Q: What does r2SCAN+rVV10 give for ordered Na<sub>0.5</sub>Li<sub>0.5</sub>N<sub>3</sub> (Pnma)?
A: The magnetic moment is 0.00 μB per atom.

Q: What does r2SCAN meta-GGA give for Hf<sub>2</sub>BeB<sub>3</sub> (P6/mmm)?
A: The magnetic moment is 0.00 μB per atom.

Q: What does r2SCAN meta-GGA give for Ra<sub>2</sub>SiO<sub>4</sub> (P-3m1)?
A: The magnetic moment is 0.00 μB per atom.

Task: estimate the r2SCAN+rVV10 result for ordered Ga<sub>0.5</sub>Al<sub>0.5</sub>As (P3m1).
Answer: magnetic moment 0.00 μB per atom

Task: estimate the r2SCAN meta-GGA result for NiP2 (Pbca).
Answer: magnetic moment 0.00 μB per atom

Task: estimate the HSE06 hybrid DFT result for BiCd<sub>2</sub>BF<sub>4</sub> (C2).
Answer: magnetic moment 0.00 μB per atom

Task: estimate the r2SCAN meta-GGA result for Li5AsO5 (C2/m).
Answer: magnetic moment 0.00 μB per atom

Task: estimate the DFT (PBEsol) result for Sb2O(SO4)2 (C2).
Answer: magnetic moment 0.00 μB per atom

Task: estimate the r2SCAN meta-GGA result for Ir<sub>3</sub>InB (Pm-3m).
Answer: magnetic moment 0.00 μB per atom

Task: estimate the r2SCAN+rVV10 result for Ag<sub>3</sub>PSe<sub>4</sub> (I-42m).
Answer: magnetic moment 0.00 μB per atom

Q: What does r2SCAN meta-GGA give for NbCu (P4/nmm)?
A: The magnetic moment is 0.00 μB per atom.

Task: estimate the optB88-vdW result for SbOCl (R-3).
Answer: magnetic moment 0.00 μB per atom

Task: estimate the r2SCAN meta-GGA result for NaSi<sub>2</sub> (P-3m1).
Answer: magnetic moment 0.00 μB per atom

Q: What does HSE06 hybrid DFT give for HgCd3Sb3As2P3 (P1)?
A: The magnetic moment is 0.00 μB per atom.

Q: What does r2SCAN+U give for kusachiite (Bi<sub>2</sub>CuO<sub>4</sub>)?
A: The magnetic moment is 0.00 μB per atom.

Q: What does r2SCAN meta-GGA give for Lu3Au3Bi4 (I-43d)?
A: The magnetic moment is 0.00 μB per atom.

Q: What does r2SCAN meta-GGA give for AgAl<sub>2</sub>Si<sub>2</sub>As<sub>5</sub> (P2<sub>1</sub>)?
A: The magnetic moment is 0.00 μB per atom.

Q: What does r2SCAN meta-GGA give for ordered In<sub>0.5</sub>Al<sub>1.5</sub>O<sub>3</sub> (R3)?
A: The magnetic moment is 0.00 μB per atom.

Task: estimate the r2SCAN meta-GGA result for PaOs2 (P63/mmc).
Answer: magnetic moment 0.00 μB per atom

Task: estimate the r2SCAN meta-GGA result for RaFe2As2 (I4/mmm).
Answer: magnetic moment 0.00 μB per atom

Q: What does DFT (PBEsol) give for Sc<sub>4</sub>Ru<sub>3</sub>Sn (Im-3m)?
A: The magnetic moment is 0.00 μB per atom.

Task: estimate the HSE06+D3 result for BeI<sub>2</sub> (I4<sub>1</sub>/acd).
Answer: magnetic moment 0.00 μB per atom

Task: estimate the r2SCAN+U+rVV10 result for V<sub>2</sub>BrClF<sub>4</sub> (P2/m).
Answer: magnetic moment 0.00 μB per atom

Q: What does r2SCAN meta-GGA give for Mg<sub>2</sub>ZnS<sub>3</sub> (Cmc2<sub>1</sub>)?
A: The magnetic moment is 0.00 μB per atom.